DFT results

PBEsol predicts that CsTiO6Cl (space group P312) (+2.4% biaxial strain in the (0001) plane, other dimensions held) (remark: doubtful) has a mean electronic relative permittivity of 4.054 and a long-wavelength refractive index (mean over directions) of 2.013. HSE12 gives cubic AcSCl (space group F4̄3m) a volume of 28.9 Å³ per atom. PBEsol gives LiNaAg2Se2 (space group P-3m1) a volume of 19.9 Å³ per atom. PBEsol predicts that tetragonal ZnAgPd₂ (space group P4/mmm) (at the lattice parameters of Au₂AgZn) has a resistivity times mean free path, ρλ (along c) of 11.53 10⁻¹⁶ Ω m². r2SCAN predicts that tetragonal Al₃Ru₂ (space group I4/mmm) (remark: without LO-TO splitting) has a highest zone-center phonon frequency of 417 cm⁻¹. optB88-vdW predicts that trigonal Zn₂Au₂CaBa (space group P3̄m1) has a lowest optical phonon at the zone centre (negative if imaginary) of 60.37 cm⁻¹. r²SCAN0 gives tetragonal InAgTe₂ (space group I4̄2d) a theoretical smallest direct gap of 1.809 eV. In experiments on InAgTe2 (I-42d), the smallest direct gap is 1.12 eV (300 K, absorption). r2SCAN predicts that monoclinic Sb₂TlO₄F (space group C2/m) has a lowest optical phonon at the zone centre (negative if imaginary) of -43.67 cm⁻¹, a mean electronic relative permittivity of 6.088 and a long-wavelength refractive index (mean over directions) of 2.467. RPA@r²SCAN predicts that yavapaiite-type SrGeP₂O₈ (space group C2/m) has a formation energy of -2.55 eV per atom. TM gives Mn3Mo (space group Immm) a density of states within about 0.2 eV of the Fermi level of 1.040 states/eV per atom, a mean Fermi velocity of 2.897 10⁵ m/s, a spin polarisation near the Fermi level of 40.03 % and a largest spin moment on one atom of 1.772 μB. r²SCANh gives monoclinic Zn₂HgTe₃ (space group C2) a theoretical smallest direct gap of 1.539 eV. PET-OMat-S (machine-learned potential) predicts that tetragonal ordered Si₀.₅Ge₀.₁Sn₀.₄ (space group I4̄m2) (remark: without LO-TO splitting) has a highest zone-center phonon frequency of 349 cm⁻¹. PBEsol gives tetragonal TaP (space group I4₁md) (uniaxial [110] strain of -2.4%, laterally clamped) an energy relative to the unstrained cell of 14.48 meV/atom and a uniaxial stress, positive in tension of -12.90 GPa. HSE06 gives orthorhombic ZnGeO₃ (space group Amm2) a theoretical smallest direct gap of 3.294 eV. PBEsol gives orthorhombic AlZnNO (space group Pmc2₁) a formation energy of -1.53 eV per atom. r2SCAN gives IrCuPt4 (space group I422) (on the lattice of IrCuAl4) a resistivity times mean free path, ρλ (along c) of 7.758 10⁻¹⁶ Ω m². r2SCAN gives tetragonal GaK₄Br₅ (space group I4) ((001) in-plane biaxial strain of +3%) a volume of 37.1 Å³ per atom. HSE06 gives tetragonal InZnRh₂ (space group P4/mmm) ((110) in-plane biaxial strain of -1%) (remark: without LO-TO splitting) a highest zone-center phonon frequency of 218 cm⁻¹. HSE06 predicts that orthorhombic AlGaScN₃ (space group Imm2) (uniaxial [010] strain of -0.75%) has a theoretical smallest direct gap of 3.353 eV. r2SCAN predicts that rhombohedral Ga₅PN₃Sb (space group R3m) has a theoretical band gap of 0.00 eV. PBEsol predicts that trigonal Zn₂KRbSb₂ (space group P3̄m1) has a hole mass (harmonic mean over directions) of 0.089 m_e, a shear modulus (Hill average) of 19.92 GPa, a Young's modulus (Hill average) of 48.60 GPa, an elastic constant C11 of 87.76 GPa and an elastic constant C12 of 27.40 GPa. PET-MAD-S 1.6 (machine-learned potential) gives rhombohedral InCdAsS (space group R3m) a formation energy of -0.58 eV per atom. LDA predicts that cubic PdLi₂Sb (space group F4̄3m) has a volume of 15.1 Å³ per atom. r2SCAN gives chalcopyrite CuBSe2 (space group I-42d) a static dielectric constant of 9.9. PBEsol predicts that trirutile Ta₂ZnO₆ (uniaxial [001] strain of +3%) has a static dielectric constant of 46.2. As measured, unstrained Ta2ZnO6 (Pbcn) has a static permittivity of 38 (ceramic, at microwave frequency). HSE06 gives rhombohedral SnPb₄Se₃Te₂ (space group R3m) a lowest optical phonon at the zone centre (negative if imaginary) of -25.12 cm⁻¹. r2SCAN predicts that MgCd2Hg2Se5 (space group Imm2) has a density of 6.071 g/cm³, a mean distance to the nearest neighbour of 2.638 Å, a lattice constant a of 4.334 Å, a lattice constant b of 4.335 Å, a lattice constant c of 30.43 Å and a mean distance from the Se site to its 4 nearest neighbours of 2.649 Å. RPA@PBEsol gives Fe2AlGe (space group P4/mmm) (remark: doubtful: it includes the strain energy of another functional's geometry) a formation energy of -0.12 eV per atom. PET-MAD-S 1.6 (machine-learned potential) predicts that Pb2SiGeC2 (space group P3m1) (remark: doubtful: the cell and its end members may not have kept one structure) has an energy of mixing from Pb2SiGe3 and Pb2SiC3 in the P3m1 structure of -52.12 meV/atom. BEEF-vdW predicts that tetragonal ZnHgMg₂Te₄ (space group P4̄m2) has an elastic Debye temperature of 171.4 K. PBEsol predicts that Hg2SnSiAs4 (space group I-4) has a bulk modulus of 60 GPa. r2SCAN gives tetragonal SnCd₂GeAs₄ (space group I4̄) a highest zone-centre vibration of the computed cell of 251.8 cm⁻¹ and an energy of mixing from CdSnAs2 and CdGeAs2 in the I-42d structure of 3.342 meV/atom.